Simulation summary

formula; symmetry; functional; remark; ⟨dNN⟩ (Hf site, 3-fold coordination) [Å]
Li₄HfCO₆; No. 5; r²SCAN; -; 1.944
barium aluminum hafnium oxide (BaAl₂HfO₆); No. 155; PBE; doubtful; 2.068